crystal  system  functional  remark  reacting Co-C distance at the transition state [Å]  reacting C-Cu distance at the transition state [Å]
Cu(111) (clean surface)  reaction CCTBA → Co2(CO)5(C6H10)* + CO* (CCTBA = dicobalt hexacarbonyl tert-butylacetylene) at a full inhibitor layer of aniline (bound by aniline → C6H6N* + ½ H2; 5.4 per nm²), less one molecule per cell,, supercell area of 1.48 nm²  r²SCAN+rVV10  a surface atom is drawn up, over an unknown barrier; an unconfirmed saddle  2.47  1.82